crystal  space group  system  functional  DOS within ~0.4 eV of E_F [states/eV per atom]
TaW3S2Se6  Pm  +1.5% uniaxial strain along [001]  r²SCAN  0.236